PET-MAD-S 1.6 (machine-learned potential) gives SiC (P63/mmc) a relative energy E_rel (reference: P63mc structure) of 886.6 meV/atom. PET-MAD-S 1.6 (machine-learned potential) gives zinc-blende ZnS a relative energy E_rel (reference: P63mc structure) of -0.61 meV/atom. vdW-DF-cx gives Ga1 N1 (P-6m2) (remark: doubtful: it includes the strain energy of another functional's geometry) a relative energy E_rel (reference: P63mc structure) of 640.5 meV/atom. PET-MAD-S 1.6+D3(BJ) (machine-learned potential) predicts that 2H-SnS2 has a relative energy E_rel (reference: P63mc structure) of 1.50 meV/atom. PET-OMat-S (machine-learned potential) predicts that zinc-blende MgSe (F-43m) has a relative energy E_rel (reference: P63mc structure) of 0.53 meV/atom. DFT (r2SCAN) gives C1 Hf1 (P-6m2) (remark: doubtful: it includes the strain energy of another functional's geometry) a relative energy E_rel (reference: P63mc structure) of 222.3 meV/atom. DFT (LDA) predicts that zinc-blende GeC (remark: doubtful: it includes the strain energy of another functional's geometry) has a relative energy E_rel (reference: P63mc structure) of 0.24 meV/atom. DFT (r2SCAN) gives wurtzite CdS (P63mc) (started as wurtzite) a relative energy E_rel (reference: P63mc structure) of -1.38 meV/atom.